Crystal  Symmetry  Case  Functional  Remark  Result
wurtzite ZnO  P63mc  Ag on Zn's site next to Sn on Zn's site, charge +2, spin 1/2, about C1 symmetry, nucleus: O with 3 Zn at 1.95 to 2.00 Å and 1 Ag at 2.03 Å, 2.03 Å from the atom with the most spin  PBEsol on HSE06 geometries  -  isotropic ¹⁷O hyperfine coupling a -11.2 MHz; axial ¹⁷O hyperfine coupling b (A∥ = a + 2b) -23.8 MHz; quadrupole coupling eQVzz/h of ¹⁷O -2.34 MHz; net spin on the atom (in its Voronoi cell) 0.149 electrons
α-quartz GeO2  P3121  Mg on Ge's site, charge +2, spin 2, about C1 symmetry, nucleus: O with 1 Ge at 1.80 Å, with the most spin  DD-PBE0 on HSE06 geometries  a lower, rearranged state exists; the ground state is unsure  isotropic ¹⁷O hyperfine coupling a -17.7 MHz; axial ¹⁷O hyperfine coupling b (A∥ = a + 2b) -33.7 MHz; quadrupole coupling eQVzz/h of ¹⁷O -14.8 MHz; net spin on the atom (in its Voronoi cell) 1.028 electrons
rutile (TiO2)  -  molybdenum incorporated on the titanium sublattice, charge -1, spin 3/2, about D2h symmetry, nucleus: O with 3 Ti at 1.93 to 2.02 Å, 3.48 Å from the atom with the most spin, mean of 4 alike  HSE06 hybrid DFT  -  isotropic ¹⁷O hyperfine coupling a -0.29 MHz; axial ¹⁷O hyperfine coupling b (A∥ = a + 2b) -0.25 MHz; net spin on the atom (in its Voronoi cell) 0.001 electrons; net p spin on the atom (in its PAW sphere) -0.002 electrons
monoclinic HfO2  -  scandium incorporated on the hafnium sublattice adjacent to fluorine incorporated on the oxygen sublattice, charge +1, spin 1/2, on the O site with 3 Hf at a mean 2.08 Å, about C1 symmetry, nucleus: O with 3 Hf at 2.04 to 2.15 Å, 2.71 Å from the atom with the most spin  PBEsol on HSE06 geometries  -  isotropic ¹⁷O hyperfine coupling a -5.87 MHz; axial ¹⁷O hyperfine coupling b (A∥ = a + 2b) -12.6 MHz; quadrupole coupling eQVzz/h of ¹⁷O 0.98 MHz; net spin on the atom (in its Voronoi cell) 0.081 electrons
Hf1 O4 Si1  I41/amd  antisite silicon on the hafnium sublattice adjacent to aluminum incorporated on the silicon sublattice, charge 0, spin 1/2, about C1 symmetry, nucleus: O with 1 Si at 1.78 Å and 1 Al at 1.87 Å, with the most spin  PBEsol on HSE06 geometries  a lower, rearranged state exists  isotropic ¹⁷O hyperfine coupling a -57.3 MHz; axial ¹⁷O hyperfine coupling b (A∥ = a + 2b) -72.0 MHz; quadrupole coupling eQVzz/h of ¹⁷O 8.72 MHz; net spin on the atom (in its Voronoi cell) 0.461 electrons
A-type La2O3  -  oxygen interstitial adjacent to silicon incorporated on the lanthanum sublattice, charge +2, spin 1/2, about Cs symmetry, nucleus: O with 1 O at 1.32 Å and 5 La at 2.58 to 3.20 Å, 1.32 Å from the atom with the most spin  PBEsol on HSE06 geometries  -  isotropic ¹⁷O hyperfine coupling a -14.2 MHz; axial ¹⁷O hyperfine coupling b (A∥ = a + 2b) -56.0 MHz; quadrupole coupling eQVzz/h of ¹⁷O -13.5 MHz; net spin on the atom (in its Voronoi cell) 0.327 electrons
monoclinic ZrO2  -  titanium incorporated on the zirconium sublattice adjacent to magnesium incorporated on the zirconium sublattice, charge -1, spin 1/2, about C1 symmetry, nucleus: O with 3 Zr at 2.06 to 2.22 Å, 2.62 Å from the atom with the most spin  r2SCAN on HSE06 geometries  this charge is never the stable one; in a test radical the isotropic part was over 25% off the all-electron value  isotropic ¹⁷O hyperfine coupling a -19.2 MHz; axial ¹⁷O hyperfine coupling b (A∥ = a + 2b) -14.4 MHz
alpha-Al2O3  R-3c  Cl on O's site next to Y on Al's site, charge 0, spin 1/2, about C1 symmetry, nucleus: O with 4 Al at 1.86 to 1.99 Å, 3.13 Å from the atom with the most spin  DD-PBE0 on HSE06 geometries  this charge is never the stable one  isotropic ¹⁷O hyperfine coupling a -42.8 MHz; axial ¹⁷O hyperfine coupling b (A∥ = a + 2b) -2.36 MHz; quadrupole coupling eQVzz/h of ¹⁷O 2.16 MHz; net spin on the atom (in its Voronoi cell) 0.041 electrons
β-Ga2O3  -  iron incorporated on the gallium sublattice adjacent to beryllium incorporated on the gallium sublattice, charge -1, spin 5/2, on the Ga site with 4 O at a mean 1.84 Å and the Ga site with 6 O at a mean 2.00 Å, about C1 symmetry, nucleus: O with 2 Ga at 1.84 to 1.94 Å and 1 Fe at 1.94 Å, 1.94 Å from the atom with the most spin  DD-PBE0 on HSE06 geometries  -  isotropic ¹⁷O hyperfine coupling a -12.7 MHz; axial ¹⁷O hyperfine coupling b (A∥ = a + 2b) -2.55 MHz; quadrupole coupling eQVzz/h of ¹⁷O 4.15 MHz; net spin on the atom (in its Voronoi cell) 0.139 electrons
MgO  Fm-3m  Al on Mg's site next to Ti on Mg's site, charge +1, spin 1, about C2v symmetry, nucleus: O with 6 Mg at 2.10 Å, 4.71 Å from the atom with the most spin, mean of 2 alike  HSE06 hybrid DFT  -  isotropic ¹⁷O hyperfine coupling a -0.43 MHz; axial ¹⁷O hyperfine coupling b (A∥ = a + 2b) -0.13 MHz; quadrupole coupling eQVzz/h of ¹⁷O 0.14 MHz; field-gradient asymmetry η 0.13; net spin on the atom (in its Voronoi cell) 0.001 electrons
HfZrO4  Pc  Y on Hf's site next to interstitial H, polar orthorhombic phase, Hf and Zr in alternate (001) planes, charge +1, spin 1/2, about C1 symmetry, nucleus: O with 2 Zr at 2.08 to 2.15 Å, 1 Hf at 2.17 Å and 1 Y at 3.06 Å, 2.74 Å from the atom with the most spin  PBEsol on HSE06 geometries  -  isotropic ¹⁷O hyperfine coupling a -5.79 MHz; axial ¹⁷O hyperfine coupling b (A∥ = a + 2b) -11.7 MHz; quadrupole coupling eQVzz/h of ¹⁷O 0.84 MHz; net spin on the atom (in its Voronoi cell) 0.075 electrons
low quartz (SiO2)  -  zirconium incorporated on the silicon sublattice adjacent to gallium incorporated on the silicon sublattice, charge 0, spin 1/2, about C1 symmetry, nucleus: O with 1 Ga at 1.93 Å and 1 Zr at 2.05 Å, with the most spin  r2SCAN on HSE06 geometries  HSE06, which gave the structure, may spread the hole too far; in a test radical the isotropic part was over 25% off the all-electron value  isotropic ¹⁷O hyperfine coupling a -80.6 MHz; axial ¹⁷O hyperfine coupling b (A∥ = a + 2b) -107 MHz
cubic Y2O3  Ia-3  N on O's site next to a vacancy of Y, charge +1, spin 1/2, on the Y site with 6 O at a mean 2.28 Å, about C1 symmetry, nucleus: O with 4 Y at 2.23 to 2.33 Å, 3.14 Å from the atom with the most spin  DD-PBE0 on HSE06 geometries  -  isotropic ¹⁷O hyperfine coupling a -1.91 MHz; axial ¹⁷O hyperfine coupling b (A∥ = a + 2b) -1.13 MHz; quadrupole coupling eQVzz/h of ¹⁷O -0.64 MHz; net spin on the atom (in its Voronoi cell) 0.006 electrons